N_O in low-density a-InGaZnO₄ (5.53 g/cm³), on O site, pre-defect bond distances to Zn/In/In = 1.96/2.05/2.07 Å; DD-PBE0 (remark: a learned potential made the glass; not checked against measurements, and a related check on crystals missed; a single hole may be bound too weakly; one site in one model; includes a lasting rearrangement of the glass); effective electron–electron correlation energy U 1.01 eV
O vacancy close to the interface between SiO₂ and 4H-SiC(112̄0), distance to interface 2 = 1.7 Å, in a-SiO₂, Si coordination number 2; DFT (r2SCAN) (remark: one site in one model; the carrier is trapped on other atoms nearby; the defect moves or rebonds away from this site; the same calculation in HSE06 missed its lab check); effective U for charge state -1 0.38 eV